DFT results

GGA-PBE run on zirconium ruthenium carbide ZrRuC (P-62m), biaxially strained by -1.2% in the (11-20) plane finished: cell volume per atom = 12.6 Å3/atom
GGA-PBEsol run on scandium indium gallium nitride Sc5In2GaN8 (Cm), uniaxially strained by -0.75% along [100] finished: hole conductivity effective mass (directional harmonic mean) = 0.829 m₀, strain energy Es = 0.764 meV per atom, σ_uniaxial (tensile > 0) = -2.671 GPa
GGA-PBEsol run on As2 Ga1 In5 P4 (P1), uniaxially strained by -1% along [010] finished: cell volume per atom = 25.2 Å3/atom
WC run on B1 caesium bromide finished: K0 = 14 GPa [observed: CsBr (B2 (CsCl-type), Pm-3m): bulk modulus 15.7 GPa]